DFT results

InGaAsSb [Pmm2] (-3% uniaxial strain along [100]) was studied in DFT-r2SCAN, where its energy relative to the unstrained cell equals 6.753 meV/atom and its uniaxial stress, positive in tension equals -2.563 GPa.
IrCuAl₂ intermetallic [Cmme, orthorhombic] was studied in r²SCAN+SOC, where its formation energy equals -0.71 eV per atom.
Zn₄S₂SeTe [I-42m, tetragonal] was studied in DFT-r2SCAN, where its volume equals 22.4 Å³ per atom.
Within TM, W5Cu [P4/mmm] (on the lattice of Nb5Cu) is found to have a density of states within about 0.2 eV of the Fermi level of 0.616 states/eV per atom.
Within PET-MAD-S 1.6 (machine-learned potential), Na2TaBiO6 [R3] (at 4 GPa) is found to have a volume of 12.0 Å³ per atom.
Within HSE12s, Hg2SnSiAs4 [I-42m] is found to have a calculated band gap of 0.00 eV.
Hf₂V₃Rh intermetallic [R-3m, rhombohedral] was studied in SevenNet-l3i5 (machine-learned potential), where its shear modulus (Hill average) equals 14.94 GPa, its Young's modulus (Hill average) equals 43.52 GPa, its elastic constant C11 equals 172.1 GPa, its elastic constant C12 equals 154.7 GPa, its elastic constant C13 equals 164.3 GPa and its elastic constant C33 equals 262.2 GPa.
LaYAuZn [P4mm] was studied in DFT-PBEsol, where its lowest optical phonon at the zone centre (negative if imaginary) equals 66.63 cm⁻¹.
Within DFT-r2SCAN, lanthanum manganese zinc nitride (La₆MnZnN₂) [I4/mmm, tetragonal] ((110)-plane biaxial strain: -2.4%) (remark: doubtful) is found to have a volume of 24.4 Å³ per atom.
silica [C222₁, orthorhombic] was studied in r²SCAN+D3(BJ), where its static dielectric constant equals 3.9. Experimentally, SiO2 (amorphous) has a static permittivity of 3.9 (298 K).
LaH₂Br [R-3m, rhombohedral] (at 6 gigapascals) was studied in DFT (LDA) (remark: without LO-TO splitting), where its highest zone-center phonon equals 1221 cm⁻¹.
antiperovskite Sr3SnO [Pm-3m] (+1.6% uniaxial strain along [001]) was studied in DFT-r2SCAN, where its density equals 4.799 g/cm³, its mean distance to the nearest neighbour equals 2.787 Å, its shortest distance from O to its first shell of neighbours equals 2.565 Å, its longest distance from O to its first shell of neighbours equals 2.614 Å and its mean transverse strain equals -0.336 %. In the lab, unstrained Sr3SnO (perovskite type, Pm-3m) shows a density of 4.78 g/cm³.
CuPt-ordered AlGaAs₂ ((0001)-plane biaxial strain: -1.5%) was studied in HSE12s, where its calculated smallest direct gap equals 2.014 eV.
Within DFT-r2SCAN, hexagonal tungsten carbide [P-6m2, hexagonal] ((11-20)-plane biaxial strain: +1.5%) is found to have a calculated band gap of 0.00 eV. Experiment gives unstrained WC (P-6m2) a band gap of 0 eV (a metal, no gap).
Sc3GaInN5 [Imm2] was studied in DFT-r2SCAN, where its electron effective mass equals 0.36 electron masses.
cadmium zinc selenide (CdZnSe₂) [Pmc2₁, orthorhombic] was studied in DFT-PBEsol, where its lowest optical phonon at the zone centre (negative if imaginary) equals 35.71 cm⁻¹.